With optB88-vdW//rev-vdW-DF2, we obtain for the reaction CH3CH2OH* → CH3CH2O* + H* on Rh(111) precovered with 1.9 (Cp) per nm² (1.57 nm² cell) (remark: the same calculation in rev-vdW-DF2 missed its lab check on clean surfaces' barriers; it binds differently on the clean surface; the clean surface's cell may differ in width) a transition-state destabilization relative to the clean surface, both energies referenced to the gas (positive = less stable) of -0.08 eV.